DFT results

monoclinic libethenite (Cu2(PO4)(OH)) (absolute temperature 300 K) was studied in r2SCAN, where its phonon frequency below which 50% of the heat is carried for a grain size of 100 nm equals 64 1/cm and its phonon frequency below which 90% of the heat is carried for a grain size of 100 nm equals 319 1/cm.

Within r2SCAN, Li4Al3Ge3O12Br [P-43n] (at 300 K) is found to have a frequency below which phonons contribute 50% of κ_L of 38 1/cm and a frequency below which phonons contribute 90% of κ_L of 116 1/cm.